| formula | case | method | remark | result |
|---|---|---|---|---|
| magnesium- and zirconium-codoped wurtzite AlN, with 8.33% and 8.33% of cation sites occupied, respectively | (0001) thin film, in-plane biaxial strain +3%, one Al₄₀Mg₄Zr₄N₄₈ quasirandom supercell, homogeneous ferroelectric switching along the path through the planar h-BN-like configuration | DFT-PBEsol | not checked against measurements | ferroelectric switching barrier 107.7 meV per formula unit; energy of the switched state referenced to the as-built state, dopants staying on the same sites -0.4 meV per formula unit; spontaneous polarisation along c, taken as half the switched charge 104.3 μC cm⁻² |
| amorphous Ga-Zn oxide (Ga:Zn = 1:1) | Zn atom (with a share of the trapped electrons; neighbours O at 1.90 and 2.09 Å; nearest metal Zn at 2.62 Å; 1.56 Å from the defect) at an O vacancy (charge 0; the missing O was bonded to 1 Ga and 3 Zn; nearest metals Zn at 1.6 Å, Zn at 1.6 Å, Zn at 1.9 Å, Ga at 2.2 Å and Ga at 3.2 Å) | LAK on r²SCAN geometries | such values missed their lab check; a learned potential made the glass | ⁶⁷Zn quadrupole coupling constant (C_Q) 36.7 MHz; electric field gradient asymmetry parameter 0.80 |